r²SCAN gives MgGe (space group P4/mmm) a photon-energy span of the hyperbolic band of 0.55 eV, a chroma in the L*a*b* color space of 18, a L* of 90, an a* of -12, a b* value of 14 and a smallest principal value of ħω_p of 7.89 eV. r²SCAN predicts that Rb3CuAu3 (space group Cmcm) has a photon-energy span of the hyperbolic band of 0.00 eV, a chroma in the L*a*b* color space of 5, a L* of 70, an a* of 0.00, a b* value of 5 and a smallest principal value of ħω_p of 2.13 eV. r²SCAN+rVV10 gives the tin bismuth selenide SnBi8Se (space group R-3m) a photon-energy span of the hyperbolic band of 0.00 eV, a chroma in the L*a*b* color space of 1, a L* of 98, an a* of 0.00, a b* value of 1 and a smallest principal value of ħω_p of 1.55 eV. r²SCAN predicts that intermetallic CaMg6Zn3 (space group P63mc) has a photon-energy span of the hyperbolic band of 0.00 eV, a chroma in the L*a*b* color space of 0.0, a L* of 92, an a* of 0.00, a b* value of 0.0 and a smallest principal value of ħω_p of 4.10 eV. r²SCAN predicts that LaNb2O6 (space group Pnma) has a photon-energy span of the hyperbolic band of 0.21 eV, a chroma in the L*a*b* color space of 7, a L* of 38, an a* of -2, a b* value of -6 and an α_sol (flat surface) of 78 %. r²SCAN gives CrB-type scandium monosilicide a photon-energy span of the hyperbolic band of 0.42 eV, a chroma in the L*a*b* color space of 4, a L* of 71, an a* of 0.00, a b* value of -4 and a smallest principal value of ħω_p of 2.37 eV. r²SCAN predicts that the titanium tantalum nitride TiTaN2 (space group P63/mmc) has a photon-energy span of the hyperbolic band of 0.00 eV, a chroma in the L*a*b* color space of 9, a L* of 79, an a* of -5, a b* value of 7 and a smallest principal value of ħω_p of 3.91 eV. r²SCAN predicts that the scandium hafnium nitride Sc12Hf4N15 (space group Im-3m) has a photon-energy span of the hyperbolic band of 0.00 eV, a chroma in the L*a*b* color space of 23, a L* of 49, an a* of 19, a b* value of 14 and a smallest principal value of ħω_p of 3.58 eV. r²SCAN predicts that intermetallic NaTlBi4 (space group Pmmm) has a photon-energy span of the hyperbolic band of 0.00 eV, a chroma in the L*a*b* color space of 1, a L* of 87, an a* of 1, a b* value of 0.0 and a smallest principal value of ħω_p of 4.20 eV. r²SCAN+rVV10 gives intermetallic Na2PdSn (space group F-43m) a photon-energy span of the hyperbolic band of 0.00 eV, a chroma in the L*a*b* color space of 45, a L* of 74, an a* of 22, a b* value of 39 and a smallest principal value of ħω_p of 5.99 eV. r²SCAN+rVV10 gives BiTe (space group Fm-3m) a photon-energy span of the hyperbolic band of 0.00 eV, a chroma in the L*a*b* color space of 7, a L* of 90, an a* of 7, a b* value of 1 and a smallest principal value of ħω_p of 10.21 eV. r²SCAN+rVV10 predicts that the lanthanum praseodymium telluride LaPrTe2 (space group R-3m) has a photon-energy span of the hyperbolic band of 0.00 eV, a chroma in the L*a*b* color space of 32, a L* of 52, an a* of 25, a b* value of 19 and a smallest principal value of ħω_p of 4.38 eV. r²SCAN gives LiMgGa2 (space group P42/mnm) a photon-energy span of the hyperbolic band of 0.00 eV, a chroma in the L*a*b* color space of 3, a L* of 89, an a* of 1, a b* value of 3 and a smallest principal value of ħω_p of 5.64 eV. r²SCAN+rVV10 predicts that the potassium indium bismuth antimonide K2In2BiSb (space group Cm) has a photon-energy span of the hyperbolic band of 0.00 eV, a chroma in the L*a*b* color space of 2, a L* of 71, an a* of -1, a b* value of -2 and an α_sol (flat surface) of 59 %. r²SCAN predicts that CuPS (space group Pnma) has a photon-energy span of the hyperbolic band of 0.00 eV, a chroma in the L*a*b* color space of 6, a L* of 65, an a* of 0.00, a b* value of -6 and an α_sol (flat surface) of 66 %. r²SCAN gives the scandium tungsten carbide ScWC2 (space group P63/mmc) a photon-energy span of the hyperbolic band of 0.00 eV, a chroma in the L*a*b* color space of 15, a L* of 66, an a* of 10, a b* value of -11 and a smallest principal value of ħω_p of 3.45 eV. r²SCAN+rVV10 predicts that the calcium tin sulfide Ca4Sn3S5 (space group I4/mmm) has a photon-energy span of the hyperbolic band of 0.55 eV, a chroma in the L*a*b* color space of 3, a L* of 68, an a* of -1, a b* value of -3 and a smallest principal value of ħω_p of 0.04 eV. r²SCAN predicts that the niobium nitride Nb2N3 (space group Pnma) has a photon-energy span of the hyperbolic band of 0.00 eV, a chroma in the L*a*b* color space of 1, a L* of 69, an a* of 0.00, a b* value of -1 and a smallest principal value of ħω_p of 1.67 eV. r²SCAN gives LaSb2O (space group Pmn21) a photon-energy span of the hyperbolic band of 0.73 eV, a chroma in the L*a*b* color space of 2, a L* of 85, an a* of 1, a b* value of -2 and a smallest principal value of ħω_p of 0.62 eV. r²SCAN gives the calcium lanthanum neodymium telluride CaLaNd2Te4 (space group P4/mmm) a photon-energy span of the hyperbolic band of 0.00 eV, a chroma in the L*a*b* color space of 26, a L* of 38, an a* of 20, a b* value of -17 and a smallest principal value of ħω_p of 4.61 eV. r²SCAN predicts that the magnesium scandium titanium nitride Mg3ScTi15N20 (space group R3m) has a photon-energy span of the hyperbolic band of 0.00 eV, a chroma in the L*a*b* color space of 15, a L* of 58, an a* of -8, a b* value of -12 and a smallest principal value of ħω_p of 4.26 eV. r²SCAN gives the magnesium titanium oxide MgTi4O3 (space group R-3m) a photon-energy span of the hyperbolic band of 0.15 eV, a chroma in the L*a*b* color space of 8, a L* of 73, an a* of 0.00, a b* value of 8 and a smallest principal value of ħω_p of 0.56 eV. r²SCAN gives the lithium germanide LiGe (space group P4/mmm) a photon-energy span of the hyperbolic band of 1.34 eV, a chroma in the L*a*b* color space of 16, a L* of 93, an a* of -3, a b* value of 16 and a smallest principal value of ħω_p of 7.03 eV. r²SCAN gives the lanthanum bismuth selenide La8BiSe7 (space group Fm-3m) a photon-energy span of the hyperbolic band of 0.00 eV, a chroma in the L*a*b* color space of 8, a L* of 53, an a* of -7, a b* value of -3 and a smallest principal value of ħω_p of 3.04 eV. r²SCAN predicts that intermetallic CaLa3Rh8 (space group R3m) has a photon-energy span of the hyperbolic band of 0.00 eV, a chroma in the L*a*b* color space of 8, a L* of 81, an a* of 4, a b* value of 7 and a smallest principal value of ħω_p of 3.56 eV. r²SCAN predicts that intermetallic SrCa4Ir (space group I4/m) has a photon-energy span of the hyperbolic band of 0.00 eV, a chroma in the L*a*b* color space of 14, a L* of 79, an a* of 1, a b* value of 14 and a smallest principal value of ħω_p of 2.80 eV. r²SCAN gives intermetallic Cu13Al3 (space group Amm2) a photon-energy span of the hyperbolic band of 0.00 eV, a chroma in the L*a*b* color space of 16, a L* of 83, an a* of 13, a b* value of 10 and a smallest principal value of ħω_p of 6.87 eV. r²SCAN predicts that intermetallic TiTaRe2 (space group Fm-3m) has a photon-energy span of the hyperbolic band of 0.00 eV, a chroma in the L*a*b* color space of 1, a L* of 75, an a* of 0.00, a b* value of 1 and a smallest principal value of ħω_p of 6.78 eV. r²SCAN+rVV10 predicts that InSn4Bi4Sb3 (space group P3m1) has a photon-energy span of the hyperbolic band of 0.00 eV, a chroma in the L*a*b* color space of 0.0, a L* of 94, an a* of 0.00, a b* value of 0.0 and a smallest principal value of ħω_p of 3.92 eV. r²SCAN predicts that Mg4PdAu3 (space group Im-3m) has a photon-energy span of the hyperbolic band of 0.00 eV, a chroma in the L*a*b* color space of 10, a L* of 94, an a* of -3, a b* value of 10 and a smallest principal value of ħω_p of 7.78 eV. r²SCAN predicts that intermetallic Zr2Ir (space group I4/mcm) has a photon-energy span of the hyperbolic band of 0.00 eV, a chroma in the L*a*b* color space of 5, a L* of 79, an a* of -3, a b* value of 4 and a smallest principal value of ħω_p of 3.39 eV. r²SCAN predicts that Ho2NiGe6 (space group Amm2) has a photon-energy span of the hyperbolic band of 0.00 eV, a chroma in the L*a*b* color space of 2, a L* of 81, an a* of 0.00, a b* value of 2 and a smallest principal value of ħω_p of 2.38 eV.